First-principles data

When Hg2TiSe2S2 (Fmm2, no. 42) is calculated with DFT (r2SCAN), the conduction-band effective mass is 0.41 mₑ. We ran v2-sregTM on Tl4BiSb3 (I4/mmm, no. 139) and found that its DOS near E_F (about ±0.2 eV) is 0.532 states/eV per atom. We ran PET-OMAD-S (machine-learned potential) on MoReSi (P-62m, no. 189) and found that its lowest zone-center optical phonon frequency (negative if imaginary) is 82.20 cm-1. We ran HSE06+BSE on GaAl7N8 (Cmmm, no. 65) (+2% biaxial strain in the (001) plane, other dimensions held) and found that its n_BSE(589 nm) is 2.399. When Ti6CSb (R-3, no. 148) is calculated with DFT (r2SCAN), the phonon contribution to the basal-plane electrical resistivity at 300 K is 66.94 μΩ-cm, the phonon-limited resistivity along the c axis at 300 K is 63.90 μΩ-cm, the EPC constant λ is 0.284 and the electron mean free path λ (300 K) is 4.049 nm. We ran BLYP on Ta2RuN (P-6m2) and found that its cell volume per atom is 14 A^3/atom. When Zn2Cd4SeTe5 (P3m1, no. 156) is calculated with CHGNet 0.3.0 (machine-learned potential) (remark: without LO-TO splitting), the highest-frequency Γ mode without LO–TO splitting is 151 cm-1. When KInSe2 (P-3m1) is calculated with rev-vdW-DF2, the formation energy is -0.9 eV/atom.